Calculated properties

Formula	Space group	System	experiment	Functional	Remark	Result
rhombohedral NbTi₄N₅	R-3m	-	-	LDA	-	lattice constant a 2.973 Å; c-axis lattice parameter 36.68 Å; theoretical density 6.289 g/cm3; average nearest-neighbour interatomic distance 2.096 Å; minimum first-shell distance around Ti 2.080 Å; distance from Ti to its farthest first-shell neighbor 2.098 Å
cubic ZrSiO₄	F-43m	-	-	PBE	doubtful	lattice constant a 8.293 Å; mean Zr-site bond distance (CN = 4) 1.947 Å
trigonal Hf₃S₄Se₂	P-3m1	(0001) in-plane biaxial strain of +1.5%	-	PBE+D3(BJ)	-	lattice constant a 3.692 Å; c-axis lattice parameter 17.49 Å; theoretical density 6.611 g/cm3; average nearest-neighbour interatomic distance 2.576 Å; minimum first-shell distance around Se 2.676 Å; distance from Se to its farthest first-shell neighbor 2.676 Å
orthorhombic CrTm₄NaO₈	Cmmm	-	-	PBE+U	-	lattice constant a 5.445 Å; b 11.56 Å; c-axis lattice parameter 5.470 Å
monoclinic Nb₃TaC₄	C2/m	P = 3 GPa	-	r2SCAN	-	lattice constant a 10.47 Å; b 3.156 Å; c-axis lattice parameter 5.469 Å; theoretical density 9.477 g/cm3; average nearest-neighbour interatomic distance 2.225 Å; minimum first-shell distance around Ta 2.219 Å
hexagonal MoW₃Te₈	P-6m2	-	-	rev-vdW-DF2	-	lattice constant a 3.535 Å; c-axis lattice parameter 28.20 Å; theoretical density 9.075 g/cm3; average nearest-neighbour interatomic distance 2.735 Å
trigonal Al₅InN₅Sb	P3m1	(0001) in-plane biaxial strain of +1%	-	PBEsol	-	lattice constant a 3.199 Å; c-axis lattice parameter 18.43 Å; theoretical density 4.490 g/cm3; average nearest-neighbour interatomic distance 1.988 Å; minimum first-shell distance around Sb 2.888 Å; distance from Sb to its farthest first-shell neighbor 3.365 Å
rhombohedral AlGa₃Sb₄	R3m	-	-	PBEsol	-	lattice constant a 4.334 Å; c-axis lattice parameter 42.46 Å; theoretical density 5.216 g/cm3; average nearest-neighbour interatomic distance 2.650 Å
AuInSn	Amm2	+2% uniaxial strain along [001]	-	r2SCAN	-	lattice constant a 4.665 Å; b 9.254 Å; c-axis lattice parameter 13.66 Å; theoretical density 9.697 g/cm3; average nearest-neighbour interatomic distance 2.859 Å; minimum first-shell distance around Au 2.844 Å
trigonal Sn₃HfS₇Se	P3m1	P = 3 GPa	-	PBE+D3(BJ)	-	lattice constant a 3.629 Å; c-axis lattice parameter 22.16 Å; theoretical density 5.507 g/cm3; average nearest-neighbour interatomic distance 2.564 Å; minimum first-shell distance around Sn 2.561 Å; distance from Sn to its farthest first-shell neighbor 2.661 Å
hexagonal SiGe	P-6m2	P = 1.5 GPa	-	PBE	-	lattice constant a 3.926 Å; c-axis lattice parameter 12.98 Å; theoretical density 3.861 g/cm3; average nearest-neighbour interatomic distance 2.407 Å; minimum first-shell distance around Si 2.379 Å; distance from Si to its farthest first-shell neighbor 2.426 Å
trigonal AlBNP	P3m1	(0001) in-plane biaxial strain of -1%	-	PBEsol	-	lattice constant a 3.123 Å; c-axis lattice parameter 5.322 Å; theoretical density 3.057 g/cm3; average nearest-neighbour interatomic distance 1.758 Å; minimum first-shell distance around B 1.592 Å; distance from B to its farthest first-shell neighbor 1.592 Å
CuPt-type AlInP₂	-	P = 2 GPa	-	PBEsol	-	lattice constant a 3.976 Å; c-axis lattice parameter 19.50 Å; theoretical density 3.802 g/cm3; average nearest-neighbour interatomic distance 2.388 Å; minimum first-shell distance around In 2.481 Å; distance from In to its farthest first-shell neighbor 2.525 Å
cubic PtRbCsCl₆	F-43m	P = 2 GPa	-	PBEsol	-	lattice constant a 9.688 Å; theoretical density 4.574 g/cm3; average nearest-neighbour interatomic distance 2.562 Å; minimum first-shell distance around Cs 3.427 Å; distance from Cs to its farthest first-shell neighbor 3.427 Å; volumetric strain -10.41 %
orthorhombic MnLi₂SiO₄	Fmm2	-	-	PBEsol	-	lattice constant a 6.239 Å; b 6.248 Å; c-axis lattice parameter 8.500 Å; theoretical density 3.226 g/cm3; average nearest-neighbour interatomic distance 1.774 Å; minimum first-shell distance around O 1.651 Å
K2CdHgBr6	P4/mmm	at 4.5 GPa	-	PBEsol	-	lattice constant a 5.255 Å; c-axis lattice parameter 10.58 Å; theoretical density 4.948 g/cm3; average nearest-neighbour interatomic distance 2.833 Å
WMoS₄	-	nanosheet, +1.5% in-plane uniaxial strain perpendicular to the shortest lattice vector	-	PBE	-	lattice constant a 3.175 Å; b 5.601 Å; average nearest-neighbour interatomic distance 2.416 Å; vertical height h between the lowest and highest atoms 3.123 Å; minimum first-shell distance around S 2.415 Å; distance from S to its farthest first-shell neighbor 2.436 Å
orthorhombic Zr₂BiLiSe₆	Pmm2	P = 2 GPa	-	PBEsol	-	lattice constant a 5.087 Å; b 10.23 Å; c-axis lattice parameter 5.242 Å; theoretical density 5.308 g/cm3; average nearest-neighbour interatomic distance 2.569 Å
orthorhombic Zn₂NiLa	Cmmm	+1.2% strain applied along the [010] axis	-	PBEsol	-	lattice constant a 4.121 Å; b 18.41 Å; c-axis lattice parameter 3.959 Å; theoretical density 7.262 g/cm3; average nearest-neighbour interatomic distance 2.612 Å; minimum first-shell distance around La 3.083 Å
hexagonal MoP	-	(0001) in-plane biaxial strain of -3%	unstrained MoP (P-6m2): density = 7.34 g/cm³; unstrained MoP (WC type, hexagonal, P-6m2): a = 3.23, c = 3.207 Å	PBEsol	-	lattice constant a 3.113 Å; c-axis lattice parameter 3.242 Å; theoretical density 7.746 g/cm3; average nearest-neighbour interatomic distance 2.420 Å; minimum first-shell distance around Mo 2.420 Å; distance from Mo to its farthest first-shell neighbor 2.420 Å
InScNP	P3m1	+1.5% biaxial strain in the (0001) plane	-	PBE	-	lattice constant a 3.893 Å; c-axis lattice parameter 6.152 Å; theoretical density 4.210 g/cm3; average nearest-neighbour interatomic distance 2.290 Å; minimum first-shell distance around N 2.210 Å; distance from N to its farthest first-shell neighbor 2.264 Å
monoclinic Ni₄Si₃Ge	Pm	+1% strain applied along the [100] axis	-	PBE	-	lattice constant a 5.306 Å; b 3.352 Å; c-axis lattice parameter 5.695 Å; theoretical density 6.420 g/cm3; average nearest-neighbour interatomic distance 2.308 Å; minimum first-shell distance around Si 2.286 Å
orthorhombic InLiOTe	Pmm2	(001) in-plane biaxial strain of +1.6%	-	LDA	-	lattice constant a 3.767 Å; b 4.127 Å; c-axis lattice parameter 5.122 Å; theoretical density 5.535 g/cm3; average nearest-neighbour interatomic distance 2.258 Å; minimum first-shell distance around O 2.110 Å
triclinic Mn₃CrLi₄O₈	P-1	-	-	PBE+U	-	lattice constant a 5.756 Å; b 5.838 Å; c-axis lattice parameter 6.061 Å